PET-OMAD-S (machine-learned potential) gives AlN₃ScY [P3m1] a shear modulus (Hill average) of 117.8 GPa, a Young's modulus (Hill average) of 294.4 GPa, an elastic constant C11 of 362.2 GPa, an elastic constant C12 of 128.8 GPa, an elastic constant C13 of 91.44 GPa and an elastic constant C33 of 417.8 GPa.

PET-OMAD-S (machine-learned potential) gives Y2Sc2AlN5 [I4/mmm] an elastic constant C44 of 127.6 GPa, a Poisson's ratio (Hill average) of 0.193, a longitudinal speed of sound in a polycrystal of 8.476 km/s, a transverse speed of sound in a polycrystal of 5.226 km/s and an elastic Debye temperature of 747.7 K.

WC gives GeHf₃Si₃Ta [Pm] (remark: doubtful: the cells may differ in a second way, such as a distortion that only some of them made, so their differences needn't come from the stated change) a density of states within about 0.2 eV of the Fermi level of 0.388 states/eV per atom.

Measurements on Co2GaMn (Fm-3m) find an ordered moment of 3 μB (L21, for Mn). DFT (PBEsol) predicts that Heusler Co₂GaMn has a density of states within about 0.2 eV of the Fermi level of 0.543 states/eV per atom, a mean Fermi velocity of 1.920 10⁵ m/s, a spin polarisation near the Fermi level of 76.17 %, a largest spin moment on one atom of 2.659 μB, a Drude plasma energy (mean over directions) of 2.158 eV and a resistivity times mean free path, ρλ (mean over directions) of 26.03 10⁻¹⁶ Ω m².

HSE06@PBE gives a sheet of WMoSe4 (+2.4% uniaxial strain along a shortest lattice vector) an electron affinity of 3.36 eV.

DFT (PBEsol) predicts that a two-dimensional structure of MoS₄Ta (uniaxial ΔL/L0 = -0.5% along the in-plane direction orthogonal to a shortest lattice vector) has a transverse strain in the plane of 0.134 %.

DFT-LDA gives Cu₄Ni [C2/m] ((100) plane strained biaxially by -0.5%) a longest distance from Ni to its first shell of neighbours of 2.474 Å and a strain normal to the (100) plane of 0.489 %.

DFT (PBEsol) gives Pt2GeSi [Pmc21] a longest distance from Ge to its first shell of neighbours of 2.948 Å.

HSE06@PBE gives cubic PZO a calculated band gap of 3.50 eV.

MACE-MPA-0 (machine-learned potential) predicts that BrNW [P6̄m2] (remark: doubtful: it includes the strain energy of another functional's geometry) has an energy of formation of 0.28 eV/atom.

DFT (PBE) predicts that paraelectric LN [R3̄c] ((0001) plane strained biaxially by +0.5%) has an energy relative to the unstrained cell of 0.333 meV/atom and a mean in-plane stress, positive in tension of 1.318 GPa.

MACE-MPA-0 (machine-learned potential) gives HfMoSi [Pnma] a volume of 16.5 Å³/atom.